Simulation summary

Zr4C3O in Cmmm; DFT (LDA); calculated band gap 0.00 eV
copper indium disulfide in Pna21; DFT-PBEsol (remark: doubtful: the gap is so narrow that the bands may be crossed or inverted); calculated band gap 0.03 eV; vs experiment: CuInS2 (phase not stated): band gap 1.55 eV (single crystal, 4.2 K, free exciton A energy plus exciton binding energy, photoluminescence)
Ti3In in Pmmn; DFT-PBEsol; calculated band gap 0.00 eV
MgHfSn2 in R-3m; DFT-r2SCAN; calculated band gap 0.00 eV